Simulation summary

compound	system	method	remark	isotropic ¹⁷O hyperfine coupling a [MHz]	axial ¹⁷O hyperfine coupling b (A∥ = a + 2b) [MHz]
monoclinic hafnium oxide	point defect Br_O, charge +2, spin 1/2, on the O site with 3 Hf at a mean 2.08 Å, about C1 symmetry, nucleus: O with 4 Hf at 2.17 to 2.28 Å, 4.89 Å from the atom with the most spin	r2SCAN on HSE06 geometries	this charge is never the stable one; in a test radical the isotropic part was over 25% off the all-electron value	-9.11	-5.29